Computed values

Compound  Functional  Remark  Result
O vacancy in amorphous In–Ga–Zn–O with a cation ratio In:Ga:Zn of 2:1:2  r2SCAN meta-GGA  a learned potential made the glass; not checked against measurements; the RPA puts such levels lower in energy  standard deviation over samples of the transition level (+2/0, between each charge's most stable site) 0.17 eV
interstitial H in amorphous In-Si-Zn-O with an In:Si:Zn atomic ratio of 3:1:2  HSE06 (relaxed in HSE06)  a learned potential made the glass; not checked against measurements; the RPA puts such levels lower in energy  standard deviation over samples of the transition level (+1/-1, between each charge's most stable site, counting only the hydride at -1) 0.15 eV